- ZrPt2S2Te4 in P3m1, neutral vacant sulfur site (VS) (site 2 of 2), 36-atom cell, from the pure elements: r2SCAN+rVV10 formation enthalpy 1.55 eV